compound & symmetry & theory & elastic Debye temperature θD [K] \\
\hline
monoclinic Al1 Ga3 P1 Sb3 & No. 8 & DFT (PBEsol) & 287.2 \\
Li2TlAlSe2S2 & C2 & DFT (PBEsol) & 230.8 \\
trigonal Cd6 S5 Se1 & No. 156 & DFT (PBEsol) & 211.7 \\
tetragonal Cs1 H2 K4 Rb1 Te2 & No. 139 & PET-MAD-S 1.6 (machine-learned potential) & 178.0 \\
tetragonal Ta1 Zn1 & No. 123 & hybrid DFT (HSE06) & 332.5 \\
orthorhombic Al2 Si1 Zr1 & No. 63 & DFT (PBEsol) & 535.5 \\
Ga5B3Sb8 & R3m & DFT (PBEsol) & 296.0 \\
Rh3Sn & Pm-3m & MACE-MPA-0 (machine-learned potential) & 349.6 \\
trigonal N2 Si1 Zn1 & No. 156 & DFT (PBEsol) & 672.7 \\
Tl3In2Cl2Br3 & Cm & DFT (PBEsol) & 112.6 \\
tetragonal Al1 Cr1 Mn1 & No. 107 & HISS & 710.7 \\
Ba2WO5 & C2/c & DFT (r2SCAN) & 317.7 \\
NiAs-type SnCu & - & DFT (PBEsol) & 274.9 \\
monoclinic Br2 Cl4 Cs2 Zr1 & No. 12 & vdW-DF2 & 147.2 \\
orthorhombic Ir5 Mo1 & No. 65 & hybrid DFT (HSE06) & 466.0 \\
tetragonal Be1 Hg1 S4 Zn2 & No. 121 & DFT (PBEsol) & 323.9 \\
tetragonal Au1 Ni1 Ta1 Ti1 & No. 99 & DFT (PBEsol) & 336.0 \\
hexagonal Ba1 Ga1 Zn1 & No. 187 & HISS & 163.7 \\
orthorhombic Zn5 Zr1 & No. 65 & DFT (PBEsol) & 359.1 \\
monoclinic Cu2 In2 Se5 Zn1 & No. 8 & DFT (PBEsol) & 236.2 \\
tetragonal Au1 In1 Pd2 & No. 123 & DFT (PBEsol) & 284.5 \\
AgCuSc2S4 & I-42m & DFT (PBEsol) & 199.1 \\
tetragonal Au1 Cs5 I4 & No. 139 & DFT (PBEsol) & 90.36 \\
orthorhombic Fr1 H1 Pd1 & No. 63 & DFT (PBEsol) & 104.1 \\